* Au3Ca2InZn4 (P-4m2): r2SCAN meta-GGA enthalpy of formation -0.49 eV per atom
* BaCoGe (C2/m): r2SCAN meta-GGA enthalpy of formation -0.36 eV per atom
* In3SeZr5 (P6_3/mcm): r2SCAN meta-GGA enthalpy of formation -0.67 eV per atom
* Ti2Ta2C3 (C2/m): r2SCAN meta-GGA enthalpy of formation -0.85 eV per atom
* PtRh2Sn4 (R-3m): r2SCAN meta-GGA enthalpy of formation -0.46 eV per atom
* As4Ba4Ti (P-43n): r²SCAN+rVV10 enthalpy of formation -1.36 eV per atom
* AcCe2LaN4 (P2/m): r2SCAN meta-GGA enthalpy of formation -1.54 eV per atom
* Ca4PdN (C2/c): r2SCAN meta-GGA enthalpy of formation -0.62 eV per atom
* As4IrLa2Pd3 (P-4m2): r2SCAN meta-GGA enthalpy of formation -0.93 eV per atom
* La4NS3 (Cmmm): r2SCAN meta-GGA enthalpy of formation -2.18 eV per atom
* Al2CaCu2 (P4/nmm): r2SCAN meta-GGA enthalpy of formation -0.27 eV per atom
* Ba9Nb10O30 (P-1): r2SCAN meta-GGA enthalpy of formation -3.12 eV per atom
* HfSc5 (C2/m): r2SCAN meta-GGA enthalpy of formation 0.10 eV per atom
* MgZn2-type Ru2Tm: r2SCAN meta-GGA enthalpy of formation -0.41 eV per atom
* Dy(HCO2)3 (R3m): r2SCAN meta-GGA enthalpy of formation -1.55 eV per atom
* F5FrGe (Imma): r2SCAN meta-GGA enthalpy of formation -2.83 eV per atom
* La2Mg4NiRh (Amm2): r2SCAN meta-GGA enthalpy of formation -0.35 eV per atom
* Pt4RuTa5 (P4/mmm): r2SCAN meta-GGA enthalpy of formation -0.59 eV per atom
* CaO4Se (I4_1/amd): r2SCAN meta-GGA enthalpy of formation -1.81 eV per atom [experiment: CaO4Se (phase not stated): formation enthalpy = -1120 kJ/mol, or -1.935 eV/atom]
* AgBaCuF6 (C2): r²SCAN+U enthalpy of formation -2.42 eV per atom
* BaPt3Au2 (P6/mmm): r2SCAN meta-GGA enthalpy of formation -0.56 eV per atom
* As3C3Mo2Nb4 (C2/c): r2SCAN meta-GGA enthalpy of formation -0.54 eV per atom
* AgAuMgZr (F-43m): r2SCAN meta-GGA enthalpy of formation -0.41 eV per atom
* Al2BaGe2Sr (P-3m1): r2SCAN meta-GGA enthalpy of formation -0.56 eV per atom
* Ca2PtRhZn (Imm2): r2SCAN meta-GGA enthalpy of formation -0.74 eV per atom
* O12OsPu3Rb2 (P-1): r²SCAN+U enthalpy of formation -2.44 eV per atom
* Th6Si2PTe3 (C2/m): r²SCAN+rVV10 enthalpy of formation -1.26 eV per atom
* ScCo5 (P6/mmm): r2SCAN meta-GGA enthalpy of formation -0.09 eV per atom
* Sc6Si2BiSe3 (C2/m): r2SCAN meta-GGA enthalpy of formation -1.32 eV per atom
* GeLa8Se7 (Fm-3m): r²SCAN+rVV10 enthalpy of formation -2.15 eV per atom
* rutile-type CoF2: r²SCAN+U enthalpy of formation -2.36 eV per atom [experiment: formation enthalpy = -692 kJ/mol (single crystal, 298 K)]
* Bi4Pt3Te2 (P31m): r²SCAN+rVV10 enthalpy of formation -0.31 eV per atom